Computed values

According to r²SCAN, CaGa2Si2 (P-3m1) has an ε_2^inter(3 eV) of 28 and an ε_2^inter(5 eV) of 9.0.

At the r2SCAN+rVV10 level, La3As2Se (Immm) shows an ε_2^inter(0.5 eV) of 0.72, an ε_2^inter(0.75 eV) of 0.22, an ε_2^inter(1 eV) of 0.12, an ε_2^inter(1.25 eV) of 0.09, an ε_2^inter(1.5 eV) of 0.08 and an ε_2^inter(2 eV) of 4.2.

According to r²SCAN, OPdSc2Zr (P4/mmm) has an ε_2^inter(0.5 eV) of 38, an ε_2^inter(0.75 eV) of 30, an ε_2^inter(1 eV) of 27, an ε_2^inter(1.25 eV) of 20, an ε_2^inter(1.5 eV) of 18 and an ε_2^inter(2 eV) of 16.

According to r²SCAN, GaSc2Zr (P4/mmm) has an ε_2^inter(0.5 eV) of 29, an ε_2^inter(0.75 eV) of 33, an ε_2^inter(1 eV) of 37, an ε_2^inter(1.25 eV) of 35, an ε_2^inter(1.5 eV) of 30 and an ε_2^inter(2 eV) of 18.

According to r²SCAN, AuCu2Y4Zn (R-3m) has an ε_2^inter(0.5 eV) of 69, an ε_2^inter(0.75 eV) of 50, an ε_2^inter(1 eV) of 29, an ε_2^inter(1.25 eV) of 16, an ε_2^inter(1.5 eV) of 10 and an ε_2^inter(2 eV) of 8.4.

At the r²SCAN level, LaAu2Zn6 (P4/mmm) shows an ε_2^inter(3 eV) of 12 and an ε_2^inter(5 eV) of 3.6.

At the r²SCAN level, PtSc2Si (P21/m) shows an ε_2^inter(0.5 eV) of 39, an ε_2^inter(0.75 eV) of 39, an ε_2^inter(1 eV) of 38, an ε_2^inter(1.25 eV) of 29, an ε_2^inter(1.5 eV) of 25 and an ε_2^inter(2 eV) of 19.

At the r²SCAN level, Cu2Au2Sn (P4/mbm) shows an ε_2^inter(0.5 eV) of 56, an ε_2^inter(0.75 eV) of 61, an ε_2^inter(1 eV) of 62, an ε_2^inter(1.25 eV) of 70, an ε_2^inter(1.5 eV) of 41 and an ε_2^inter(2 eV) of 18.

At the r²SCAN level, BaLaCu2As2 (P-3m1) shows an ε_2^inter(0.5 eV) of 13, an ε_2^inter(0.75 eV) of 4.3, an ε_2^inter(1 eV) of 1.4, an ε_2^inter(1.25 eV) of 1.6, an ε_2^inter(1.5 eV) of 6.7 and an ε_2^inter(2 eV) of 19.

According to r²SCAN, BaPdZn (P213) has an ε_2^inter(3 eV) of 7.3 and an ε_2^inter(5 eV) of 3.7.

At the r²SCAN level, Mg3Ni2 (R-3) shows an ε_2^inter(3 eV) of 14 and an ε_2^inter(5 eV) of 2.9.

According to r²SCAN, Cu2FeZn (P4mm) has an ε_2^inter(0.5 eV) of 92, an ε_2^inter(0.75 eV) of 49, an ε_2^inter(1 eV) of 27, an ε_2^inter(1.25 eV) of 17, an ε_2^inter(1.5 eV) of 14 and an ε_2^inter(2 eV) of 11.

At the r²SCAN level, AuCu3Pd2 (Cmmm) shows an ε_2^inter(3 eV) of 10 and an ε_2^inter(5 eV) of 5.1.

According to r²SCAN, Ca2Cu5Pd5 (Pmmm) has an ε_2^inter(0.5 eV) of 32, an ε_2^inter(0.75 eV) of 31, an ε_2^inter(1 eV) of 30, an ε_2^inter(1.25 eV) of 25, an ε_2^inter(1.5 eV) of 21 and an ε_2^inter(2 eV) of 14.

At the r²SCAN level, CuN3Ti4 (P63/mmc) shows an ε_2^inter(0.5 eV) of 68, an ε_2^inter(0.75 eV) of 66, an ε_2^inter(1 eV) of 54, an ε_2^inter(1.25 eV) of 33, an ε_2^inter(1.5 eV) of 21 and an ε_2^inter(2 eV) of 24.

At the r²SCAN level, C4RuSc3 (Immm) shows an ε_2^inter(0.5 eV) of 7.4, an ε_2^inter(0.75 eV) of 5.4, an ε_2^inter(1 eV) of 9.3, an ε_2^inter(1.25 eV) of 24, an ε_2^inter(1.5 eV) of 23 and an ε_2^inter(2 eV) of 14.

At the r²SCAN level, Ga4InPt3Y2 (P-4m2) shows an ε_2^inter(0.5 eV) of 72, an ε_2^inter(0.75 eV) of 41, an ε_2^inter(1 eV) of 27, an ε_2^inter(1.25 eV) of 20, an ε_2^inter(1.5 eV) of 17 and an ε_2^inter(2 eV) of 14.

At the r²SCAN level, AuGe2SiP4 (Fmm2) shows an ε_2^inter(0.5 eV) of 3.5, an ε_2^inter(0.75 eV) of 4.8, an ε_2^inter(1 eV) of 4.0, an ε_2^inter(1.25 eV) of 4.0, an ε_2^inter(1.5 eV) of 8.6 and an ε_2^inter(2 eV) of 10.

At the r²SCAN level, IrRh6V2 (C2/m) shows an ε_2^inter(0.5 eV) of 161, an ε_2^inter(0.75 eV) of 126, an ε_2^inter(1 eV) of 97, an ε_2^inter(1.25 eV) of 76, an ε_2^inter(1.5 eV) of 67 and an ε_2^inter(2 eV) of 47.

At the r²SCAN level, AgBaMg2Si (I4mm) shows an ε_2^inter(3 eV) of 11 and an ε_2^inter(5 eV) of 4.7.

At the r²SCAN level, Al5BaRh2 (Immm) shows an ε_2^inter(0.5 eV) of 63, an ε_2^inter(0.75 eV) of 40, an ε_2^inter(1 eV) of 31, an ε_2^inter(1.25 eV) of 26, an ε_2^inter(1.5 eV) of 18 and an ε_2^inter(2 eV) of 11.

At the r²SCAN level, In2Pt3Si (Cmcm) shows an ε_2^inter(0.5 eV) of 70, an ε_2^inter(0.75 eV) of 39, an ε_2^inter(1 eV) of 24, an ε_2^inter(1.25 eV) of 21, an ε_2^inter(1.5 eV) of 19 and an ε_2^inter(2 eV) of 14.

According to r²SCAN, Co5Ir (P-62m) has an ε_2^inter(0.5 eV) of 65, an ε_2^inter(0.75 eV) of 34, an ε_2^inter(1 eV) of 33, an ε_2^inter(1.25 eV) of 44, an ε_2^inter(1.5 eV) of 49 and an ε_2^inter(2 eV) of 39.

According to r²SCAN, Au3In4N5Sr8 (Immm) has an ε_2^inter(0.5 eV) of 3.0, an ε_2^inter(0.75 eV) of 2.1, an ε_2^inter(1 eV) of 3.5, an ε_2^inter(1.25 eV) of 8.2, an ε_2^inter(1.5 eV) of 12 and an ε_2^inter(2 eV) of 13.

At the r²SCAN level, Cu4GaSi3Sr2 (P-4m2) shows an ε_2^inter(3 eV) of 7.0 and an ε_2^inter(5 eV) of 7.7.

According to r²SCAN, BaCaGaGe (Amm2) has an ε_2^inter(3 eV) of 11 and an ε_2^inter(5 eV) of 5.7.

At the r²SCAN level, Pd9Sc2Sn (P4/mmm) shows an ε_2^inter(3 eV) of 13 and an ε_2^inter(5 eV) of 6.9.

According to r²SCAN, GaIn3IrSr (Pmma) has an ε_2^inter(3 eV) of 13 and an ε_2^inter(5 eV) of 7.0.

At the r²SCAN level, LiMg4PdAu2 (R-3m) shows an ε_2^inter(0.5 eV) of 110, an ε_2^inter(0.75 eV) of 66, an ε_2^inter(1 eV) of 46, an ε_2^inter(1.25 eV) of 21, an ε_2^inter(1.5 eV) of 13 and an ε_2^inter(2 eV) of 6.2.

According to r²SCAN, Ti2TaZn (P4/mmm) has an ε_2^inter(3 eV) of 14 and an ε_2^inter(5 eV) of 9.5.

At the r²SCAN level, CuY (Cmcm) shows an ε_2^inter(0.5 eV) of 70, an ε_2^inter(0.75 eV) of 54, an ε_2^inter(1 eV) of 36, an ε_2^inter(1.25 eV) of 30, an ε_2^inter(1.5 eV) of 25 and an ε_2^inter(2 eV) of 12.

According to r²SCAN, GeIr2La2 (C2/c) has an ε_2^inter(3 eV) of 18 and an ε_2^inter(5 eV) of 10.